{"formula": "Bi1 In3 Te2(110) slab", "sg": "I4/mmm", "xc": "RPBE", "WF [eV]": 4.24}